Computed values

| formula | symmetry | case | functional | result |
|---|---|---|---|---|
| Bi1 Ta1 Ti2 Zr4 | No. 38 | - | SOGGA11 | density of states within about 0.2 eV of the Fermi level 1.201 states/eV per atom |
| As1 Be1 P1 Rb4 | No. 1 | - | HSE06 | computed band gap 1.45 eV |
| C<sub>4</sub>H<sub>12</sub>Br<sub>4</sub>CuN<sub>2</sub> | No. 15 | at p = 3 GPa | HSE06+D3 | longest distance from N to its first shell of neighbours 1.031 Å; change in volume -13.73 % |
| C6 Ga5 In3 | No. 6 | - | r2SCAN | volume 14.5 Å³ per atom |